DFT results

Task: estimate the r2SCAN on HSE06 geometries result for Mg on In's site next to Mo on In's site in bixbyite In2O3 in Ia-3 (charge +1, spin 1/2, on the In site with 6 O at a mean 2.18 Å and the In site with 6 O at a mean 2.19 Å, about C1 symmetry, nucleus: In with 6 O at 2.11 to 2.43 Å, 3.41 Å from the atom with the most spin) (remark: the isotropic part lacks core polarization).
Answer: ¹¹⁵In isotropic hyperfine constant 47.0 MHz and ¹¹⁵In dipolar hyperfine coupling T (A∥ = A_iso + 2T) 0.53 MHz